Computed values

LaNiInRuO6 in No. 146 was studied in r²SCAN+U, where its maximum atomic magnetic moment μ_max equals 1.66 μB, its μ_0M equals 0.00 T and its energy change from FM to the most stable non-FM ordering equals -38 meV per magnetic atom.